Compound; Space group; observed; Theory; Remark; Formation energy [eV atom⁻¹]
Sr2CoZnO2Se2; P3m1; -; r²SCAN+rVV10; not the ground state; -1.9
Sc3InB4; Pmmm, orthorhombic; -; PBEsol; -; -0.7
KScGeBr3Cl3; P1, triclinic; -; PBEsol; -; -1.6
SrInAlGe2; P3m1, trigonal; -; r²SCAN; -; -0.4
RbBrF2; P63/mmc; -; HSE06; -; -1.8
InSc3N2As2; P3m1; -; PET-MAD-S 1.6 (machine-learned potential); -; -0.9
Ti3Ir2NiZnAl2; Amm2, orthorhombic; -; r²SCAN; -; -0.8
La2SeSCl2; Pmn21; -; HSE06; -; -2.5
MoSeTe; Pm; -; LAK; doubtful: it includes the strain energy of another functional's geometry; -0.4
MgLa2; Cmcm; -; PET-MAD-S 1.6 (machine-learned potential); doubtful: it relaxed to a cell whose proportions differ from the given one's by over 8%; -0.1
BeZn3S2Se2; Amm2, orthorhombic; -; r²SCAN; -; -0.9
Sb2Se3; P21/m; Sb2Se3 (orthorhombic, Pnma): formation enthalpy = -127.6 kJ/mol (298 K); r²SCAN+rVV10; doubtful: it relaxed to a cell whose proportions differ from the given one's by over 8%; -0.2
In2SnS; I-42d, tetragonal; -; WC; doubtful: it includes the strain energy of another functional's geometry; -0.2
BaPdZnIn; R3m, rhombohedral; -; r²SCAN; -; -0.5
Ta2Mo2Se5Te3; P3m1, trigonal; -; HSE06; doubtful: it includes the strain energy of another functional's geometry; -0.6
WMo2Al; Ama2, orthorhombic; -; rev-vdW-DF2; doubtful: it includes the strain energy of another functional's geometry; -0.2
Rh3PtGa2; P2/m; -; TPSS; doubtful: it includes the strain energy of another functional's geometry; -0.5
Mn6Mo2W; Fmmm; -; LDA; doubtful: it includes the strain energy of another functional's geometry; 0.5
YZrAs2; R-3m, rhombohedral; -; r²SCAN+SOC; -; -1.6
ZnCd3Al4As4O4; P1, triclinic; -; PBEsol; -; -0.9
InGa3Al2Sb6; Pmm2; -; r²SCAN+rVV10; doubtful: it includes the strain energy of another functional's geometry; -0.2
TiCuGe; P-62m; -; LDA; doubtful: it includes the strain energy of another functional's geometry; -0.5
KInO2; P6_3/mmc, hexagonal; -; r²SCAN; -; -1.8
Po3Se2S4; P1; -; SCAN; doubtful: it includes the strain energy of another functional's geometry; 0.0
HfSn2S2Se4; P3m1, trigonal; -; r²SCAN; doubtful: it includes the strain energy of another functional's geometry; -0.8
YScPdCu; F-43m, cubic; -; r²SCAN+D3(BJ)-ATM; -; -0.6
MgZn4SSe4; I-4m2; -; HSE06; -; -1.0
ordered In0.25Al0.75Sb; Cm, monoclinic; -; r²SCAN; -; -0.3
ZrMnAu4; C2/m, monoclinic; -; r²SCAN; -; -0.5
BaSrOsH6; F-43m, cubic; -; r²SCAN; -; -0.7
V2Cu3Pd3; C222, orthorhombic; -; PBEsol; not the ground state; -0.1
PbB2HfO6; R-3; -; MACE-MPA-0 (machine-learned potential); -; -2.7